{"compound": "amorphous 1:1:4 indium-gallium-zinc oxide", "system": "Zn atom (bonded to 4 O; 3.28 Å from the defect) at interstitial H (charge +1; as a hydroxyl; nearest metals Zn at 2.4 Å, Ga at 2.5 Å, Zn at 2.7 Å, Zn at 2.7 Å and Zn at 2.7 Å)", "method": "r2SCAN", "remark": "not checked against measurements; a learned potential made the glass; includes a lasting rearrangement of the glass; without the cell's charged background, about 0.2 eV higher per unit of positive charge; with the core hole its sign may differ", "Zn 1s binding energy shift in the initial-state approximation, relative to the Zn mean in the pristine film [eV]": 0.11, "Zn 1s binding energy shift without final-state effects, relative to the same atom in the absence of the defect [eV]": 0.00}
{"compound": "amorphous In-Ga-Zn oxide (In:Ga:Zn = 4:2:3)", "system": "Zn atom (bonded to 4 O; 2.80 Å from the defect) at interstitial H (charge +1; as a hydroxyl; nearest metals Zn at 2.4 Å, Zn at 2.5 Å, Ga at 2.6 Å, In at 2.7 Å and In at 2.8 Å)", "method": "r2SCAN", "remark": "not checked against measurements; a learned potential made the glass; without the cell's charged background, about 0.2 eV higher per unit of positive charge; with the core hole its sign may differ", "Zn 1s binding energy shift in the initial-state approximation, relative to the Zn mean in the pristine film [eV]": 0.06, "Zn 1s binding energy shift without final-state effects, relative to the same atom in the absence of the defect [eV]": 0.16}
{"compound": "low-density non-crystalline InGaZnO4 (mass density 5.53 g/cm³)", "system": "Zn atom (neighbours O at 1.92, 1.96 and 2.15 Å; H at 1.61 Å; nearest metal Zn at 2.83 Å; 1.61 Å from the defect) at interstitial H (charge -1; as H on metal; nearest metals Zn at 1.6 Å, Zn at 1.7 Å, Zn at 2.9 Å, Zn at 3.1 Å and In at 3.3 Å)", "method": "r2SCAN", "remark": "not checked against measurements; a learned potential made the glass; usually not the lowest form at this charge; without the cell's charged background, about 0.2 eV higher per unit of positive charge; with the core hole its sign may differ", "Zn 1s binding energy shift in the initial-state approximation, relative to the Zn mean in the pristine film [eV]": 0.02, "Zn 1s binding energy shift without final-state effects, relative to the same atom in the absence of the defect [eV]": -0.25}
{"compound": "amorphous 5:1:3 indium-gallium-zinc oxide", "system": "Zn atom (bonded to 5 O; to 4 O without the defect; 3.47 Å from the defect) at an O vacancy (charge 0; the missing O was bonded to 4 In; nearest metals In at 1.7 Å, In at 1.9 Å, In at 2.1 Å, In at 2.6 Å and Zn at 3.2 Å)", "method": "r2SCAN", "remark": "not checked against measurements; a learned potential made the glass; it may ionize in a larger cell; with the core hole its sign may differ", "Zn 1s binding energy shift in the initial-state approximation, relative to the Zn mean in the pristine film [eV]": 0.09, "Zn 1s binding energy shift without final-state effects, relative to the same atom in the absence of the defect [eV]": -0.16}
{"compound": "amorphous In-Ga-Zn oxide (In:Ga:Zn = 1:1:2)", "system": "Zn atom (bonded to 4 O; 3.85 Å from the defect) at an O vacancy holding two H (charge 0; as two H on metals; the missing O was bonded to 2 In and 2 Zn; nearest metals Zn at 2.1 Å, Zn at 2.2 Å, In at 2.2 Å, In at 2.5 Å and Zn at 3.5 Å)", "method": "r2SCAN", "remark": "not checked against measurements; a learned potential made the glass; with the core hole its sign may differ", "Zn 1s binding energy shift in the initial-state approximation, relative to the Zn mean in the pristine film [eV]": -0.55, "Zn 1s binding energy shift without final-state effects, relative to the same atom in the absence of the defect [eV]": -0.10}
{"compound": "amorphous gallium zinc oxide with an atomic Ga:Zn ratio of 1:5", "system": "Zn atom (bonded to 4 O; 2.30 Å from the defect) at interstitial H (charge +1; as a hydroxyl; nearest metals Zn at 2.3 Å, Zn at 2.4 Å, Zn at 2.5 Å, Zn at 2.7 Å and Zn at 3.0 Å)", "method": "r2SCAN", "remark": "not checked against measurements; a learned potential made the glass; without the cell's charged background, about 0.2 eV higher per unit of positive charge; with the core hole its sign may differ", "Zn 1s binding energy shift in the initial-state approximation, relative to the Zn mean in the pristine film [eV]": 0.71, "Zn 1s binding energy shift without final-state effects, relative to the same atom in the absence of the defect [eV]": 0.36}
{"compound": "amorphous 1:3:6 indium-gallium-zinc oxide", "system": "Zn atom (bonded to 4 O; 3.12 Å from the defect) at interstitial H (charge -1; as a hydroxyl; nearest metals Zn at 2.5 Å, Ga at 2.5 Å, In at 2.6 Å, Zn at 2.6 Å and Zn at 2.9 Å)", "method": "r2SCAN", "remark": "not checked against measurements; a learned potential made the glass; metals trap two of the electrons, and in HSE06 such forms are almost never as stable as charge +1; includes a lasting rearrangement of the glass; without the cell's charged background, about 0.2 eV higher per unit of positive charge; with the core hole its sign may differ", "Zn 1s binding energy shift in the initial-state approximation, relative to the Zn mean in the pristine film [eV]": 0.12, "Zn 1s binding energy shift without final-state effects, relative to the same atom in the absence of the defect [eV]": -0.01}
{"compound": "amorphous 3:1:2 indium-gallium-zinc oxide", "system": "Zn atom (bonded to 4 O; 2.46 Å from the defect) at interstitial H (charge -1; as a hydroxyl; nearest metals Zn at 2.5 Å, Ga at 2.9 Å, In at 2.9 Å, Ga at 2.9 Å and In at 3.0 Å)", "method": "r2SCAN", "remark": "not checked against measurements; a learned potential made the glass; it may ionize in a larger cell; metals trap two of the electrons, and in HSE06 such forms are almost never as stable as charge +1; without the cell's charged background, about 0.2 eV higher per unit of positive charge; with the core hole its sign may differ", "Zn 1s binding energy shift in the initial-state approximation, relative to the Zn mean in the pristine film [eV]": 0.62, "Zn 1s binding energy shift without final-state effects, relative to the same atom in the absence of the defect [eV]": 0.51}